{"compound": "Sc3InAl2N6", "space_group": "P-3m1, trigonal", "method": "DFT (r2SCAN)", "B0 [GPa]": 224}
{"compound": "Cs2TiSe3", "space_group": "Cmcm, orthorhombic", "system": "(010) plane strained biaxially by -1%", "method": "DFT (PBEsol)", "theoretical band-gap energy [eV]": 0.7}
{"compound": "GdGaO3", "space_group": "R3c", "method": "DFT (r2SCAN)", "net magnetic moment μ [μ_B/atom]": 1.4}
{"compound": "wolframite-type ScNbO4", "system": "(001) plane strained biaxially by +2%", "method": "DFT (r2SCAN)", "elastic strain energy [meV atom⁻¹]": 8.410, "mean biaxial stress (tension positive) [GPa]": 5.627}
{"compound": "MgAuZn2Se4", "space_group": "I-42m, tetragonal", "method": "PET-OMAD-S (machine-learned potential)", "lowest optical phonon frequency at Γ (imaginary shown as negative) [cm-1]": 36.44}
{"compound": "Ti3AlC", "space_group": "Pm-3m, cubic", "method": "HSE03", "volume [Å³ per atom]": 14}
{"compound": "Cu2ZnCl4", "space_group": "P-42m, tetragonal", "method": "r²SCAN+D3(BJ)", "theoretical band-gap energy [eV]": 1.7}
{"compound": "NbRh2Cu", "space_group": "Fm-3m, cubic", "method": "DFT (r2SCAN)", "ΔHf [eV/atom]": -0.4}